Computed values

formula & space group & functional & remark & bulk modulus [GPa] \\
\hline
Zn$_{3}$Cd$_{3}$S$_{5}$Se & P3m1 & PBEsol & - & 66 \\
GaBN$_{2}$ & P$\bar{4}$m2 & PET-OMAD-S (machine-learned potential) & - & 257 \\
CoNi2RhAl4 & Pmmm & HSE06 & - & 187 \\
InAuCu$_{2}$ & P4/mmm & r2SCAN & - & 131 \\
Ba2MgS2BrCl & I4mm & PBEsol & - & 40 \\
AuPd$_{4}$La & Cmmm & PBEsol & - & 147 \\
NiZnP & P4/nmm & HSE06 & - & 138 \\
NaLiO2 & P63/mmc & PBEsol & - & 64 \\
In$_{2}$MgGeN$_{4}$ & I$\bar{4}$2m & PBEsol & - & 143 \\
BeCd2ZnTe4 & R3m & PBEsol & - & 46 \\
ScY$_{2}$MgN & P4/mmm & HSE06 & - & 83 \\
ordered ZnZr$_{0.5}$Ti$_{0.5}$N$_{2}$ & P2/m & PBEsol & - & 214 \\
CdRb$_{2}$F$_{2}$I$_{2}$ & I4/mmm & SevenNet-0 (machine-learned potential) & - & 14 \\
In$_{2}$BC$_{2}$ & I4/mmm & HSE06 & - & 120 \\
Cl3KRb2 & P-3m1 & PET-MAD-S 1.6 (machine-learned potential) & - & 17 \\
MnPb2 & I4/mcm & PBEsol & not the ground state & 45 \\